crystal  system  functional  remark  reaction energy from the separated reactants to the adsorbed products [eV]
Ru (0001), bare  reaction [CH3S]* + Ru(tmm)(CO)3 → [CH3S]Ru(tmm)(CO)2* + CO (Ru(tmm)(CO)3 = tricarbonyl(trimethylenemethane)ruthenium) at a full inhibitor layer of methanethiol (bound by MeSH → CH3S* + ½ H2; 6.3 per nm²), in-plane cell area 1.57 nm²  rev-vdW-DF2//r2SCAN+rVV10  not checked against measurements  1.51